amorphous HfO2 with 6.7 OH per nm², band of the antisymmetric Hf-O stretch of O bonded to three Hf (mixed with the skeletal bend at Hf bonded to two Cl and four O; Hf-O stretch of O bonded to two Hf; one mode per cell) at the reacting site after the step O-H* + O-HfCl3* → (O)2HfCl2* + HCl (earlier: HfCl4 binds at O-H and loses Cl as HCl), 1.2 nm² cell by rev-vdW-DF2 (remark: such values missed their lab check in r2SCAN+rVV10; one small patch, and a learned potential made the glass; the product may have lower forms) -> harmonic wavenumber 719 cm-1
α-cristobalite SiO2(101) surface with 4.9 single silanol groups per nm², band of the S-H stretch of SH bonded to Mo (one mode per cell) at the reacting site after the step O-MoCl4* + H2S → O-MoCl3(SH)* + HCl (earlier: MoCl5 binds at O-H and loses Cl as HCl), 1.6 nm² supercell by DFT (PBEsol) (remark: such values missed their lab check in r2SCAN+rVV10; the product may have lower forms) -> harmonic wavenumber 2524 cm-1